First-principles data

slab model of the orthorhombic Pca21 ZrO<sub>2</sub> (111) surface (free-standing, 5 cation layers), P<sub>s</sub> along c, 1 × (Cl⁻ on the + face, H⁺ on the − face) adsorbed per cell of area 46 Å²
functional: r²SCAN+rVV10
remark: not checked against measurements; sensitive to the arrangement of H; the k-mesh can miss a band edge
ionization potential of the positively poled surface: 7.28 eV
ionisation energy I of the surface with negative bound charge: 6.00 eV
E<sub>ea</sub> (positively polarised face): 3.36 eV
EA of the negatively polarized surface: 2.08 eV
computed E<sub>gap</sub> (counting any surface states): 3.92 eV

free-standing (010)-oriented film of polar orthorhombic HfO<sub>2</sub> (Pmn21, 4 cation layers thick), indices in the a, b, c = 3.4, 5.1, 3.8 Å setting, adsorbate-free
functional: one-shot HSE06 on r²SCAN+rVV10 orbitals and geometries
remark: this method missed its lab check; the k-mesh can miss a band edge
ionization energy from the bulk VBM averaged over both surfaces: 9.17 eV

vacuum-separated Hf<sub>0.5</sub>Zr<sub>0.5</sub>O<sub>2</sub> (010) slab containing 6 cation planes and constructed from the nonpolar orthorhombic structure (space group Pbcn), 1 H<sub>2</sub>O adsorbed on each side of the slab per 26 Å² cell, Hf and Zr on alternating planes, indexed to a 4.9 × 5.7 × 5.2 Å bulk cell
functional: one-shot HSE06 on r²SCAN+rVV10 orbitals and geometries
remark: this method missed its lab check; it may have no barrier to the lower form; sensitive to the arrangement of H; only metastable; the k-mesh can miss a band edge
ionization energy (IE) from the bulk VBM to the higher of the two faces' vacuum levels: 8.63 eV
bulk-based ionization potential (IP) of the surface with lower E<sub>vac</sub>: 8.23 eV

a free-standing (100) film of 10 cation layers cut from brookite (Pbca) TiO2, indexed on a 9.2 × 5.4 × 5.1 Å cell, bare
functional: r²SCAN+rVV10
remark: not checked against measurements; the k-mesh can miss a band edge
E<sub>vac</sub> − E<sub>VBM</sub> averaged over both surfaces: 8.02 eV
electron affinity E<sub>vac</sub> − E<sub>C</sub> (avg. of both sides): 5.33 eV
computed E<sub>gap</sub> (counting any surface states): 2.69 eV

a free-standing (10-10) film of 6 cation layers cut from wurtzite (P63mc) ZnO, 2×1 cell, with 1 × (O replaced by 2 Cl) on each face per 34 Å² cell
functional: one-shot HSE06 on r²SCAN+rVV10 orbitals and geometries
remark: not checked against measurements; the k-mesh can miss a band edge
E<sub>vac</sub> − E<sub>VBM</sub> averaged over both surfaces: 8.12 eV
electron affinity E<sub>vac</sub> − E<sub>C</sub> (avg. of both sides): 5.34 eV
computed E<sub>gap</sub> (counting any surface states): 2.78 eV

freestanding (101)-oriented tetragonal ZrO<sub>2</sub> (P42/nmc) thin film with a thickness of 6 cation layers, indexed on a 3.6 × 3.6 × 5.2 Å cell, bare, doped with 1 La for Zr and 1 interstitial H per 45 Å² cell, dopants in the outermost cation layer
functional: one-shot HSE06 on r²SCAN+rVV10 orbitals and geometries
remark: not checked against measurements; the k-mesh can miss a band edge
ionization potential (IP) at the face nearest the dopants: 6.72 eV
far-side ionization potential (IP): 7.89 eV
surface electron affinity on the side of the slab closer to the dopants: 1.25 eV
surface electron affinity on the side of the slab furthest from the dopant atoms: 2.42 eV
computed E<sub>gap</sub> (counting any surface states): 5.47 eV

a free-standing (01-12) film of 5 cation layers cut from α (corundum, R-3c) Al2O3, indexed on a 4.8 × 4.8 × 13.0 Å cell, bare
functional: r²SCAN+rVV10
remark: not checked against measurements; the k-mesh can miss a band edge
ionisation energy on the higher-vacuum-level side: 7.65 eV
IP (surface with the lower vacuum level): 5.79 eV
electron affinity of the surface with the higher vacuum level: 3.63 eV
electron affinity (EA) on the lower-vacuum-level side: 1.77 eV
computed E<sub>gap</sub> (counting any surface states): 4.02 eV

a free-standing (100) film of 6 cation layers cut from α-PbO2-type (Pbcn) SnO2, indexed on a 4.7 × 5.7 × 5.2 Å cell, bare
functional: r²SCAN+rVV10
remark: not checked against measurements; the k-mesh can miss a band edge
E<sub>vac</sub> − E<sub>VBM</sub> averaged over both surfaces: 8.29 eV
electron affinity E<sub>vac</sub> − E<sub>C</sub> (avg. of both sides): 6.61 eV
computed E<sub>gap</sub> (counting any surface states): 1.68 eV